With r²SCAN+rVV10, we obtain for KC8Br in No. 11 a mass per unit volume of 2.54 g/cm3, a formation energy with respect to competing phases of 24 meV per atom, a cohesive energy of the solid of 6.78 eV atom⁻¹ and a Fermi-level density of states of 0.00 per eV per atom.
Calculations on Ra2CaI6 in P-62m with r²SCAN+rVV10 yield a mass per unit volume of 5.77 g/cm3, a formation energy with respect to competing phases of 36 meV per atom and a cohesive energy of the solid of 3.54 eV atom⁻¹.
Calculations on AgCuCl2 in No. 160 with r²SCAN+rVV10 yield a mass per unit volume of 4.97 g/cm3, a formation energy with respect to competing phases of 49 meV per atom and a cohesive energy of the solid of 3.09 eV atom⁻¹.
Calculations on Cs2KScCl6 in No. 225 with LDA yield a mass per unit volume of 3.18 g/cm3.
Calculations on SrPSe3 in P21/c with PBE yield a mass per unit volume of 4.24 g/cm3, a formation energy with respect to competing phases of -105 meV per atom and a cohesive energy of the solid of 3.56 eV atom⁻¹.
Calculations on KAsO2 in No. 57 with r²SCAN+rVV10 yield a mass per unit volume of 3.50 g/cm3, a formation energy with respect to competing phases of -53 meV per atom and a cohesive energy of the solid of 4.13 eV atom⁻¹.
Calculations on KOH·2H2O in P4mm with PBEsol yield a mass per unit volume of 1.87 g/cm3.
Calculations on LaPtTe in No. 62 with r²SCAN+rVV10 yield a mass per unit volume of 9.79 g/cm3, a cohesive energy of the solid of 5.50 eV atom⁻¹ and a Fermi-level density of states of 0.785 per eV per atom.
Calculations on LaIr3PtBe4 in No. 129 with r2SCAN yield a mass per unit volume of 12.65 g/cm3, a cohesive energy of the solid of 5.80 eV atom⁻¹ and a Fermi-level density of states of 0.54 per eV per atom.
With r2SCAN, we obtain for LuBiO3 in No. 148 a mass per unit volume of 8.46 g/cm3, a formation energy with respect to competing phases of 83 meV per atom and a cohesive energy of the solid of 5.52 eV atom⁻¹.
Calculations on MgMn6Ge6 in No. 191 with PBE yield a mass per unit volume of 7.07 g/cm3, a formation energy with respect to competing phases of -11 meV per atom, a cohesive energy of the solid of 3.79 eV atom⁻¹ and a Fermi-level density of states of 0.57 per eV per atom.
Calculations on FeO(OH) in R3m with r2SCAN yield a mass per unit volume of 4.06 g/cm3, a formation energy with respect to competing phases of 69 meV per atom and a cohesive energy of the solid of 4.55 eV atom⁻¹. When FeO(OH) (goethite, Pnma) is measured, the density is 4.26 g/cm³ (X-ray density).
Calculations on K3MnAs2 in No. 72 with r2SCAN yield a mass per unit volume of 2.80 g/cm3, a formation energy with respect to competing phases of 64 meV per atom, a cohesive energy of the solid of 2.46 eV atom⁻¹ and a Fermi-level density of states of 0.22 per eV per atom.
Calculations on Ba3LuS4Cl in No. 140 with r2SCAN yield a mass per unit volume of 4.74 g/cm3, a formation energy with respect to competing phases of 78 meV per atom and a cohesive energy of the solid of 5.06 eV atom⁻¹.
Calculations on LuF3 in Pnma with r²SCAN+rVV10 yield a mass per unit volume of 8.54 g/cm3 and a cohesive energy of the solid of 6.26 eV atom⁻¹. In the lab, it shows a density of 8.44 g/cm³.
With r2SCAN, we obtain for K4CuNiS4 in P-1 a mass per unit volume of 2.66 g/cm3, a formation energy with respect to competing phases of 34 meV per atom and a cohesive energy of the solid of 3.35 eV atom⁻¹.
Calculations on Dy2SiPo in R-3m with r2SCAN yield a mass per unit volume of 8.23 g/cm3 and a Fermi-level density of states of 0.112 per eV per atom.
Calculations on KPdAlBr6 in No. 2 with r²SCAN+rVV10 yield a mass per unit volume of 3.63 g/cm3 and a cohesive energy of the solid of 3.13 eV atom⁻¹.
With r2SCAN, we obtain for K2PdTe2 in Immm a mass per unit volume of 4.45 g/cm3 and a formation energy with respect to competing phases of -32 meV per atom.
Calculations on KAuO2 in No. 47 with PBE yield a mass per unit volume of 6.56 g/cm3, a formation energy with respect to competing phases of 29 meV per atom and a cohesive energy of the solid of 3.34 eV atom⁻¹. When KAuO2 (Pmmm) is measured, the density is 7.06 g/cm³ (X-ray powder diffraction).
With r²SCAN+U+rVV10, we obtain for FeCO3 in No. 15 a mass per unit volume of 3.98 g/cm3 and a formation energy with respect to competing phases of -108 meV per atom. As measured, FeCO3 (siderite, R-3c) has a density of 3830 kg/m³, or 3.83 g/cm³.
Calculations on V2Ga3 in P4/m with r2SCAN yield a mass per unit volume of 7.36 g/cm3, a formation energy with respect to competing phases of 84 meV per atom, a cohesive energy of the solid of 3.77 eV atom⁻¹ and a Fermi-level density of states of 0.65 per eV per atom.
With r2SCAN, we obtain for Th2Ta5N9 in P4/mmm a mass per unit volume of 11.89 g/cm3, a formation energy with respect to competing phases of 311 meV per atom, a cohesive energy of the solid of 7.19 eV atom⁻¹ and a Fermi-level density of states of 0.35 per eV per atom.
Calculations on B2O2S in No. 146 with PBE yield a mass per unit volume of 1.11 g/cm3, a formation energy with respect to competing phases of 2 meV per atom and a cohesive energy of the solid of 6.08 eV atom⁻¹.